Computed values

At the scalar-relativistic r2SCAN level, the chlorine–strontium neutral-atom pair in isolation (lowest-lying state found, classical elastic scattering, repulsive part of the interaction, Cl initially at rest, vs. Sr lab kinetic energy) (remark: not checked against measurements) shows a nuclear stopping cross section (at 347 eV) of 605 eV Å², a nuclear stopping cross section (at 1041 eV) of 1060 eV Å², a nuclear stopping cross section (at 3472 eV) of 1670 eV Å² and a nuclear stopping cross section (at 10415 eV) of 2400 eV Å².
At the scalar-relativistic r2SCAN level, an isolated pair of neutral F and Ir atoms (lowest electronic state found, classical scattering by the repulsive part of the potential, Ir striking F at rest, by laboratory energy) (remark: not checked against measurements) shows a nuclear stopping cross section (at 1112 eV) of 548 eV Å², a nuclear stopping cross section (at 3335 eV) of 1020 eV Å², a nuclear stopping cross section (at 11118 eV) of 1820 eV Å² and a nuclear stopping cross section (at 33353 eV) of 2710 eV Å².